Calculated properties

Pa₂LuO₆ (Immm, orthorhombic)
functional: DFT (r2SCAN)
minimum Pa–O interatomic distance: 2.29 Å
minimum Lu–O interatomic distance: 2.33 Å

BiTi (P6₃/mmc, hexagonal)
functional: DFT (r2SCAN)
minimum Ti–Bi interatomic distance: 2.89 Å

P-copper(I) tetrathiomolybdate
functional: r2SCAN+rVV10
minimum Mo–S interatomic distance: 2.23 Å
minimum Cu–S interatomic distance: 2.29 Å

RhBa₃O₆ (C2/m, monoclinic)
functional: DFT (r2SCAN)
minimum Rh–O interatomic distance: 1.93 Å
minimum Ba–O interatomic distance: 2.55 Å

Pt₉MoSc₂ (P4/mmm, tetragonal)
functional: DFT (r2SCAN)
minimum Mo–Pt interatomic distance: 2.76 Å
nearest-neighbour spacing d(Pt–Pt): 2.76 Å
minimum Sc–Pt interatomic distance: 2.78 Å

CuNa₃K₃Br₈ (C2/m, monoclinic)
functional: r2SCAN+U+rVV10
minimum Cu–Br interatomic distance: 2.48 Å
minimum Na–Br interatomic distance: 2.92 Å
minimum K–Br interatomic distance: 3.18 Å

BaSrRh4Sn2 (P-6m2)
functional: DFT (r2SCAN)
minimum Rh–Sn interatomic distance: 2.66 Å
minimum Sr–Rh interatomic distance: 3.03 Å
minimum Ba–Rh interatomic distance: 3.20 Å

Am₅CeN₆ (C2/m, monoclinic)
functional: DFT (r2SCAN)
minimum Ce–N interatomic distance: 2.49 Å
minimum Am–N interatomic distance: 2.50 Å

ZnSrIO₆ (P312, trigonal)
functional: DFT (r2SCAN)
minimum I–O interatomic distance: 1.88 Å
minimum Zn–O interatomic distance: 2.04 Å
minimum Sr–O interatomic distance: 2.53 Å

La6RuAg2 (P21/c)
functional: DFT (r2SCAN)
minimum La–Ru interatomic distance: 2.63 Å
minimum La–Ag interatomic distance: 3.06 Å

C₉H₁₉NO₇ (P1, triclinic)
functional: r2SCAN+rVV10
minimum H–O interatomic distance: 0.97 Å
minimum C–H interatomic distance: 1.09 Å
minimum C–O interatomic distance: 1.22 Å
minimum C–N interatomic distance: 1.49 Å

HfTe₆Cl₆ (Pbcm, orthorhombic)
functional: r2SCAN+rVV10
minimum Hf–Cl interatomic distance: 2.42 Å
nearest-neighbour spacing d(Te–Te): 2.72 Å